Computed values

- asymmetric 48.2° grain boundary (5 -7 1)/(-1 -1 1) (Σ15) in bcc Mo: LAK + Landauer transport (remark: the same calculation in r2SCAN missed its lab check) resistance-area product 1.01 fΩ m², mean electron reflectivity seen from the (5 7̄ 1) grain 53.3 %, mean electron reflectivity seen from the (1̄ 1̄ 1) grain 54.2 %, area-normalized Landauer conductance 0.5326 ×10¹⁵ S/m²
- the L12 Al3Sc(111) / 8.1 B atoms per nm² / L12 Al3Sc(111) junction, listed from the bottom up, close-packed rows parallel, the two leads aligned: r²SCAN + Landauer transport (remark: this method missed its lab check on sharp joins of pure metals; an idealized interface; a lower structure may exist) resistance-area product 1.72 fΩ m², electron reflection coefficient R (mean) 48.1 %, area-normalized Landauer conductance 0.2799 ×10¹⁵ S/m²